Computed values

| compound | symmetry | functional | remark | Cs<sub>2</sub>PdHgCl<sub>6</sub>–Cs<sub>2</sub>PdHgI<sub>6</sub> mixing energy (I4/mmm endmembers as reference) [meV per atom] |
|---|---|---|---|---|
| Cs<sub>2</sub>PdHgICl<sub>5</sub> | I4mm | revTPSS | doubtful: it includes the strain energy of another functional's geometry | 1.648 |